* Li2Al2Se3S (space group C2): PET-MAD-S 1.6 (machine-learned potential) speed of sound (shear waves, polycrystal) 2.590 km/s, Debye characteristic temperature from elastic data 305.1 K
* Co2Te2ClBr (space group Pmm2), sheet, 2 layers: rVV10 (remark: doubtful) WF 6.23 eV
* SrBa3O4 (space group Amm2): GW (G0W0@HSE06) calculated band gap 3.43 eV
* Pd3Pt3Ge2Si (space group P-6): SevenNet-l3i5 (machine-learned potential) Hill-averaged shear modulus G_H 22.50 GPa, Young's modulus E in the Hill approximation 64.62 GPa, elastic stiffness c11 207.3 GPa, elastic stiffness c12 161.8 GPa, elastic stiffness c13 150.6 GPa, elastic stiffness c33 183.2 GPa
* Ir4La2GeSi3 (space group P-4m2), neutral Ir interstitial (Ir_i), 30-atom cell, from the pure elements: HSE06 hybrid DFT (remark: doubtful: it includes the strain energy of another functional's geometry) formation energy E_f 1.99 eV
* PbK2SSe (space group P21/m): PET-OMat-S (machine-learned potential) lowest q = 0 optical phonon frequency ν_opt (minus sign if imaginary) 36.23 cm-1
* Rh9TaNp2 (space group P-3m1): DFT (PBEsol) calculated band gap 0.00 eV
* Zn3Sr2O5 (space group Immm): r2SCAN meta-GGA electron band mass 0.32 m_e
* Au5AgSb (space group P4/mmm), Cd substituting for Sb, 1 in 4: HSE06 hybrid DFT DOS near E_F (about ±0.4 eV) 0.291 states/eV per atom
* Ti3Pt2PdZn2Al (space group Amm2), Mn substituting for Ti (site 1 of 2), 16.7% Mn: HISS near-E_F spin polarization 20.74 %, total spin magnetic moment of the cell 1.13 Bohr magnetons, maximum local spin moment 4.477 Bohr magnetons
* GaCuPdIr (space group F-43m), neutral Ga vacancy (V_Ga), 32-atom cell, from the pure elements: r2SCAN meta-GGA formation energy E_f 3.55 eV
* LaCsSTe (space group R3m), (11-20) face, 6.7 Å film: HSE06 hybrid DFT calculated band gap 2.23 eV